Simulation summary

DFT (r2SCAN) gives V$_5$B$_6$(131) (Cmmm) (terminated by B over V$_2$B$_2$) a mean tensile surface stress (τ$_{11}$ + τ$_{22}$)/2 of 3.6 N/m.

DFT (r2SCAN) gives the (10-10) surface of D019 Fe3Ga (P63/mmc) (ending in FeGa over 2 Fe) a mean tensile surface stress (τ$_{11}$ + τ$_{22}$)/2 of 1.4 N/m.

DFT (r2SCAN) gives hexagonal Laves phase WBe$_2$(10$\bar{1}$0) (terminated by half a layer of Be over 2 Be and W$_2$Be) a mean tensile surface stress (τ$_{11}$ + τ$_{22}$)/2 of 2.4 N/m.

DFT (r2SCAN) predicts that Sc$_2$TiRh$_5$B$_2$(311) (P4/mbm) (terminated by half a layer of Rh over ScRhB) has a mean tensile surface stress (τ$_{11}$ + τ$_{22}$)/2 of 2.2 N/m.

DFT (r2SCAN) predicts that K$_2$MoO$_3$S(100) (C2/m) (terminated by K over O) has a mean tensile surface stress (τ$_{11}$ + τ$_{22}$)/2 of -0.1 N/m.

DFT (r2SCAN) gives PdAgAu$_2$(111) (P4/mmm) (terminated by PdAgAu$_2$ over PdAgAu$_2$) a mean tensile surface stress (τ$_{11}$ + τ$_{22}$)/2 of 2.2 N/m.

DFT (r2SCAN) gives the (130) surface of YBO2Se (Cmc21) (ending in Se over O) a mean tensile surface stress (τ$_{11}$ + τ$_{22}$)/2 of 0.3 N/m.

DFT (r2SCAN) predicts that Fe$_5$CoGe$_6$(100) (P2/m) (terminated by 0.5 Ge (out of FeGe$_3$) over half a layer of FeCo, FeGe$_{2.5}$ (out of FeGe$_3$) and 2 Fe) has a mean tensile surface stress (τ$_{11}$ + τ$_{22}$)/2 of 0.3 N/m.